Within DFT (r2SCAN), the (10-1) surface of Al31BSb16P16 (C2) is found to have a surface energy γ of 1.0 J/m2. The (103) surface of CuAg2SbS4 (I-42m) was studied in r2SCAN+rVV10 (remark: perhaps lowered by a distortion), where its surface energy γ equals 0.6 J/m2. The (011) surface of Mo3N2 (Immm) was studied in r2SCAN+rVV10, where its surface energy γ equals 2.6 J/m2. Within r2SCAN+rVV10, the (321) surface of CsCl-type TlI (Pm-3m) is found to have a surface energy γ of 0.3 J/m2. Within DFT (PBEsol), the (21-30) surface of Mo2Co3Si (P63/mmc) (no spin) is found to have a surface energy γ of 3.2 J/m2. The (010) surface of Ga2Pd3La2 (Cmcm) was studied in DFT (r2SCAN), where its surface energy γ equals 1.1 J/m2. Within DFT (r2SCAN), the (311) surface of ZnMnFe4O8 (F-43m) (remark: may be polar) is found to have a surface energy γ of 1.3 J/m2. Within DFT (r2SCAN), the (110) surface of MnHg7Rb16F32 (P4/mmm) is found to have a surface energy γ of 0.2 J/m2.